At the r2SCAN+U level, CoMnO2 (Pmc21) shows an average volume per atom of 12.6 A^3/atom.
At the r2SCAN+rVV10 level, MgZrNiZn (F-43m) shows an average volume per atom of 15.9 A^3/atom.
At the DFT-r2SCAN level, CsHgScTe$_{3}$ (Cmcm) shows an average volume per atom of 36.1 A^3/atom.
At the r2SCAN+U level, RbCoO$_{2}$ (P4$_{1}$2$_{1}$2) shows an average volume per atom of 16.6 A^3/atom.